First-principles data

Compound, Symmetry, Method, Result
Cr2WF8, "P-1, #2", r2SCAN+U, logarithmic derivative of the magnetic moment with respect to volume 0.05; bulk modulus 55.9 GPa
NpSe2BrCl, "P-1, #2", r2SCAN+rVV10, bromine electric field gradient (Vzz) -11.1 ×10²¹ V/m²; Br quadrupolar asymmetry parameter ηQ 0.41; unsigned quadrupole coupling constant (QCC) of Br 82.9 MHz; Br NQR frequency ν_NQR (highest line) 42.6 MHz; chlorine electric field gradient (Vzz) -3.86 ×10²¹ V/m²; Cl quadrupolar asymmetry parameter ηQ 0.97
BaU4O10, "I4/mmm, #139", r2SCAN+U, formation energy per atom -3.50 eV/atom
BiPt2Se3, P-3m1, r2SCAN+rVV10, L* value 78; CIE 1976 a* coordinate -1; b* coordinate in CIELAB colour space 4; C*ab 4
C7H5Cl2FN2O3, "P-1, #2", r2SCAN+rVV10, shortest H–N distance 1.01 Å; shortest H–O distance 1.01 Å; shortest C–H distance 1.09 Å; shortest C–O distance 1.23 Å; shortest C–N distance 1.31 Å; shortest C–F distance 1.34 Å
Mn4Au2CN, "P-3m1, #164", r²SCAN, volume per atom 12.8 A^3/atom
Y2MnFeSi2, "P-4m2, #115", r²SCAN, iron electric field gradient (Vzz) -2.68 ×10²¹ V/m²; Fe quadrupolar asymmetry parameter ηQ 0.81; silicon electric field gradient (Vzz) -0.81 ×10²¹ V/m²; Si quadrupolar asymmetry parameter ηQ 0.04
half-Heusler ThNiSn, -, r²SCAN, average Bader charge of Th 1.63 e; average Bader charge of Ni -0.95 e; average Bader charge of Sn -0.68 e